Compound	Space group	Case	Method	Result
CaPd$_2$O$_4$	I4$_1$/a	neutral missing calcium atom (VCa), supercell size: 28 atoms	AM05	near-Fermi-level density of states (DOS, window half-width ≈ 0.4 eV) 0.809 states/eV per atom
ZrIrPt$_2$	P4/mmm	niobium dopant on a zirconium site (NbZr), sublattice concentration 1/8	SG4	near-Fermi-level density of states (DOS, window half-width ≈ 0.4 eV) 0.508 states/eV per atom
W$_3$Mo$_5$N$_4$	Pmm2	neutral missing nitrogen atom (VN) (site 2 of 4), supercell size: 24 atoms	r²SCAN-L	near-Fermi-level density of states (DOS, window half-width ≈ 0.4 eV) 0.580 states/eV per atom
Ca$_3$La$_2$	R$\bar{3}$m	-	rev-vdW-DF2	near-Fermi-level density of states (DOS, window half-width ≈ 0.4 eV) 1.437 states/eV per atom
MgHfBi	I4/mmm	-	r²SCAN+SOC	near-Fermi-level density of states (DOS, window half-width ≈ 0.4 eV) 0.420 states/eV per atom
HfFeCo$_4$	F$\bar{4}$3m	neutral iron on the hafnium site (FeHf), supercell size: 24 atoms	DFT (PBEsol)	near-Fermi-level density of states (DOS, window half-width ≈ 0.4 eV) 1.219 states/eV per atom; spin polarisation of the electronic states near the Fermi level -57.44 %; total spin magnetic moment of the cell 35.09 Bohr magnetons; largest local magnetic moment (spin contribution) 2.801 Bohr magnetons
alpha-elemental tin	-	substitutional iron (FeSn), with 12.5% iron	r²SCAN+SOC	near-Fermi-level density of states (DOS, window half-width ≈ 0.4 eV) 0.430 states/eV per atom; total spin magnetic moment of the cell 3.52 Bohr magnetons; largest local magnetic moment (spin contribution) 3.228 Bohr magnetons; magnitude of the largest atomic orbital magnetic moment 0.089 Bohr magnetons
Al$_2$AsSb	C2/m	selenium dopant on an antimony site (SeSb), sublattice concentration 1/18	DFT-LDA	near-Fermi-level density of states (DOS, window half-width ≈ 0.4 eV) 0.369 states/eV per atom
SrIr2Si2	I4/mmm	neutral N interstitial, 25-atom cell	DFT (PBEsol)	near-Fermi-level density of states (DOS, window half-width ≈ 0.4 eV) 0.313 states/eV per atom
hR24-tungsten triboride	-	-	HSE06 hybrid DFT	near-Fermi-level density of states (DOS, window half-width ≈ 0.4 eV) 0.076 states/eV per atom
Ca2Co3O8	C2/m	F substituting for O (site 1 of 3), 1 in 16	r2SCAN meta-GGA	near-Fermi-level density of states (DOS, window half-width ≈ 0.4 eV) 0.268 states/eV per atom; spin polarisation of the electronic states near the Fermi level -89.48 %; total spin magnetic moment of the cell 5 Bohr magnetons; largest local magnetic moment (spin contribution) 0.717 Bohr magnetons
CrRu$_3$	P6$_3$/mmc	-	r2SCAN meta-GGA	near-Fermi-level density of states (DOS, window half-width ≈ 0.4 eV) 1.002 states/eV per atom
Zr$_2$Pt$_3$Si$_4$	P2$_1$/c	neutral silicon on the platinum site (SiPt) (7-fold site), supercell size: 36 atoms	r2SCAN meta-GGA	near-Fermi-level density of states (DOS, window half-width ≈ 0.4 eV) 0.320 states/eV per atom
BaAg$_2$Ge$_2$	I4/mmm	gallium dopant on a germanium site (GaGe), with 25% gallium	HSEsol	near-Fermi-level density of states (DOS, window half-width ≈ 0.4 eV) 0.305 states/eV per atom
Hf$_3$IrAu$_2$Al$_3$	P31m	-	DFT (PBEsol)	near-Fermi-level density of states (DOS, window half-width ≈ 0.4 eV) 0.528 states/eV per atom
LaZnC	C2/m	copper dopant on a zinc site (CuZn), sublattice concentration 1/8	HSEsol	near-Fermi-level density of states (DOS, window half-width ≈ 0.4 eV) 0.573 states/eV per atom